Ni2Si (Pnma), free-standing 1.23 nm thick (100) film, 30 atomic layers, both faces Ni-terminated and cut 0.63 Å above the next Ni layer, 300 K, current along [010], by projection on atomic spheres | DFT (r2SCAN) | relative contribution of atomic layer 1 from the top (nickel) to the ballistic conductance 7.5 % | relative contribution of atomic layer 2 from the top (nickel) to the ballistic conductance 5.0 % | relative contribution of atomic layer 3 from the top (silicon) to the ballistic conductance 0.9 % | relative contribution of atomic layer 4 from the top (silicon) to the ballistic conductance 1.0 % | relative contribution of atomic layer 5 from the top (nickel) to the ballistic conductance 4.1 % | relative contribution of atomic layer 6 from the top (nickel) to the ballistic conductance 4.4 %
rhenium (P6$_{3}$/mmc, no. 194), freestanding NW (wire axis ∥ [0001], D = 0.74 nm), 13 atoms/cell, 300 K, I ∥ wire axis, site-projected within atomic spheres | DFT (r2SCAN) (remark: magnetic here, unlike the bulk, perhaps spuriously) | proportion of the total ballistic conductance G$_{bal}$ on atoms with reduced coordination 96.0 %
Al3Ir (P63/mmc), free-standing 0.85 nm diameter [2-1-10] nanowire, 16 atoms per repeat, as Al12Ir4, 300 K, current along the wire, by projection on atomic spheres | DFT (r2SCAN) (remark: partly reconstructed from the ideal cut) | proportion of the total ballistic conductance G$_{bal}$ on atoms with reduced coordination 97.0 %
ruthenium monosilicide (Pm$\bar{3}$m, no. 221), freestanding 1.86-nm-thick (110)-oriented thin film, 9 atomic layers thick, [001] transport at 300 K, states projected onto atom-centered spheres | DFT (r2SCAN) | fraction of the ballistic conductance carried by layer 1 from the top (Ru/Si) 20.7 % | fraction of the ballistic conductance carried by layer 2 from the top (Ru/Si) 9.8 % | fraction of the ballistic conductance carried by layer 3 from the top (Ru/Si) 8.8 % | fraction of the ballistic conductance carried by layer 4 from the top (Ru/Si) 7.3 % | fraction of the ballistic conductance carried by layer 5 from the top (Ru/Si) 6.9 %
Al$_{3}$Hf (I4/mmm, no. 139), freestanding 1.88-nm-thick (112)-oriented thin film, D0_22, 8 atomic layers thick, T = 300 K, transport along [11$\bar{1}$], projected onto atomic spheres | DFT (r2SCAN) | fraction of the ballistic conductance carried by layer 1 from the top (Al/Hf) 19.3 % | fraction of the ballistic conductance carried by layer 2 from the top (Al/Hf) 10.2 % | fraction of the ballistic conductance carried by layer 3 from the top (Al/Hf) 9.7 % | fraction of the ballistic conductance carried by layer 4 from the top (Al/Hf) 10.8 %